Calculated properties

DD-PBE0 on HSE06 geometries predicts that a Mn dopant on a Ga site (Mn_{Ga}) in β-gallium oxide (charge +1, spin 3/2, on the Ga site with 6 O at a mean 2.00 Å, about Cs symmetry, nucleus: Ga with 6 O at 1.92 to 2.13 Å, 3.06 Å from the atom with the most spin, mean of 2 alike) has a quadrupole coupling eQVzz/h of ⁶⁹Ga of 16.0 MHz and a net spin on the atom (in its Voronoi cell) of 0.005 electrons.
HSE06 hybrid DFT predicts that a B–vacancy defect pair (B_{Ga}–V_{Ga}) in wurtzite gallium nitride (space group P6₃mc, No. 186) (charge -2, spin 1/2, about C1 symmetry, nucleus: Ga with 4 N at 1.94 to 2.00 Å, 3.25 Å from the atom with the most spin) has a quadrupole coupling eQVzz/h of ⁶⁹Ga of -6.76 MHz, a field-gradient asymmetry η of 0.81, a net spin on the atom (in its Voronoi cell) of -0.002 electrons and a net p spin on the atom (in its PAW sphere) of -0.001 electrons.